Computed values

Q: What does HSE06 give for the (110) surface of Mo5Ir4Rh (P4/mmm) (7.7 Å film)?
A: The D(E) averaged from about 0.2 eV below to about 0.2 eV above E_F is 0.709 states/eV per atom.

Task: estimate the HSE06 result for the (100) face of Ti4MoN4 (No. 87) (13.2 Å thick film).
Answer: D(E) averaged from about 0.2 eV below to about 0.2 eV above E_F 0.346 states/eV per atom

Task: estimate the PBEsol result for the (10-10) face of Hf3Pd2In3 (No. 189) (19.3 Å thick film).
Answer: D(E) averaged from about 0.2 eV below to about 0.2 eV above E_F 0.721 states/eV per atom

Task: estimate the r2SCAN result for a film, in (001) orientation, of Ba2Sr2Zn (thickness ≈ 13 Å, indices referred to the ordered cell, Eu substituted for the outermost Sr).
Answer: D(E) averaged from about 0.2 eV below to about 0.2 eV above E_F 0.959 states/eV per atom, spin polarization near E_F 38.65 % and maximum local spin moment 7.393 μB

Q: What does PBEsol give for the (110) surface of NbRh2Al3 (P4/mmm) (10.4 Å film)?
A: The D(E) averaged from about 0.2 eV below to about 0.2 eV above E_F is 0.597 states/eV per atom.

Task: estimate the r2SCAN result for the (100) surface of Sc5HfN4 (C2/m) (13.4 Å film).
Answer: D(E) averaged from about 0.2 eV below to about 0.2 eV above E_F 0.457 states/eV per atom

Task: estimate the r2SCAN+SOC result for the (001) face of TiCuSb (No. 139) (13.4 Å thick film).
Answer: D(E) averaged from about 0.2 eV below to about 0.2 eV above E_F 0.666 states/eV per atom

Task: estimate the HSE06 result for Pd6InBi2 (No. 189).
Answer: D(E) averaged from about 0.2 eV below to about 0.2 eV above E_F 0.149 states/eV per atom

Task: estimate the HSE12s result for the (100) face of HfMoGe (No. 62) (13.9 Å thick film).
Answer: D(E) averaged from about 0.2 eV below to about 0.2 eV above E_F 0.427 states/eV per atom

Task: estimate the BEEF-vdW result for the (10-10) surface of Sc2Au4ZnGa (R-3m) (6.6 Å film).
Answer: D(E) averaged from about 0.2 eV below to about 0.2 eV above E_F 0.626 states/eV per atom

Q: What does HSE12 give for a film, in (111) orientation, of Y2Ni6B (thickness ≈ 9 Å, indices referred to the ordered cell, La substituted for the outermost Y)?
A: The D(E) averaged from about 0.2 eV below to about 0.2 eV above E_F is 0.381 states/eV per atom.

Task: estimate the vdW-DF3-opt2 result for Zr2ZnSi (No. 38).
Answer: D(E) averaged from about 0.2 eV below to about 0.2 eV above E_F 0.628 states/eV per atom and mean Fermi velocity ⟨v_F⟩ 3.693 10⁵ m/s